Simulation summary

| crystal | symmetry | system | functional | theoretical energy band gap [eV] | observed |
|---|---|---|---|---|---|
| LaThN₂I | P2₁/m, no. 11 | at 2 GPa | HSE06 | 2.92 | - |
| ordered Cs₀.₅Rb₀.₅LiTe | P4mm, no. 99 | on the lattice of CsRbLi2Se2 | HSE06 | 2.96 | - |
| Ti₂NbSn | Ama2, no. 40 | - | r²SCAN+SOC | 0.00 | - |
| Zr₃N₄ | Fd3̄m, no. 227 | - | PBE0 | 2.27 | Zr3N4 (cubic Th3P4 type, I-43d): band gap = 1.6 eV (direct; spectroscopy combined with theory, soft X-ray spectroscopy) |
| BaTa2O6 | C2/m | - | HSE06 | 5.60 | BaTa2O6 (orthorhombic): band gap = 4.1 eV |
| Ag₄S₃O₃ | P1, no. 1 | -2% biaxial strain in the (100) plane | LAK | 0.37 | - |
| La₃YSc₄Sb₄ | I4mm, no. 107 | +1.8% shear strain between [001] and [100] | HISS | 0.00 | - |
| LiLaTe₂ | P3̄m1, no. 164 | - | evGW0@r²SCAN | 2.01 | - |
| ordered Hf₀.₂₅Ti₀.₇₅GaSb | I4mm, no. 107 | - | HISS | 0.00 | - |
| Gd2CN2O2 | P-3m1 | - | HSE06 | 4.98 | - |
| B₅N₂P₂As | I4̄m2, no. 119 | at 5 GPa | GFN1-xTB (tight binding) | 2.22 | - |
| ordered CaZn₁.₅Cd₀.₅SeTe₂ | C2, no. 5 | - | r2SCAN | 1.44 | - |